{"compound": "amorphous In-Ga-O with In:Ga = 1:1", "system": "O atom (bonded to 3 In and 1 Ga; 3.57 Å from the defect) at an O vacancy holding one H (charge -1; as H on metal; the missing O was bonded to 1 In and 2 Ga; nearest metals Ga at 1.9 Å, Ga at 2.0 Å, In at 2.2 Å, In at 3.1 Å and Ga at 3.2 Å)", "method": "r2SCAN", "remark": "not checked against measurements; a learned potential made the glass; it may ionize in a larger cell; metals trap two of the electrons, and in HSE06 such forms are almost never as stable as charge +1; without the cell's charged background, about 0.2 eV higher per unit of positive charge; with the core hole its sign may differ", "initial-state O 1s core-level shift (CLS) from the mean O binding energy in the defect-free film [eV]": 0.37, "initial-state ΔBE(O 1s) vs. the same atom without the defect [eV]": -0.20}